DFT results

Compound, Symmetry, Case, Method, Total magnetization of the cell [Bohr magnetons], Maximum local spin moment [Bohr magnetons]
V₃CrSe₈, R3̄m, "P dopant on a Se site (next to 1 Cr and 2 V), 1 in every 16 substituted", HSE06, 11.57, 2.969